DFT results

compound, symmetry, case, theory, result
Co1 Ir3 Mn4 Rh4 Si4, P-43m, -, DFT-PBEsol, density of states within about 0.4 eV of the Fermi level 0.567 states/eV per atom; spin polarisation near the Fermi level -9.74 %; largest spin moment on one atom 3.524 μB
O6 P1 V1 Zn1, Cm, -, RPA@r2SCAN, formation energy -2.08 eV/atom
Fe1 Ni3 Rh3, I4mm, -, DFT (LDA), formation energy 0.05 eV/atom
C4H9Cl2F3O3PTeSb, P21/c, -, SevenNet-l3i5+D3(BJ) (machine-learned potential), formation energy -0.66 eV/atom
Hg1 Pb2 S5 Sn2, Cm, +1.5% biaxial strain in the (001) plane, DFT-PBEsol, calculated smallest direct gap 0.426 eV
Cu3 Mo1 S4, Imm2, -, DFT-PBEsol, volume 18.5 Å³/atom
HfSn2S2Se4, Cm, "+2.4% uniaxial strain along [010], other dimensions held", rev-vdW-DF2, calculated band gap 0.17 eV
Be1 Mg3 Se2 Te2, Pmm2, -, DFT-r2SCAN, formation energy -1.05 eV/atom
CaPS3, R-3, +1.5% uniaxial strain along [1-100], r2SCAN+D3(BJ), calculated smallest direct gap 3.171 eV
Au2 Ga2 Sr1, P4/nmm, at 1 GPa, r2SCAN+SOC, calculated band gap 0.00 eV
RhBiSe, P213, at 3 GPa, DFT-HSE06, calculated band gap 0.76 eV
Cu1 Ge1 P2, Cm, -, DFT-r2SCAN, density 4.433 g/cm³; mean distance to the nearest neighbour 2.265 Å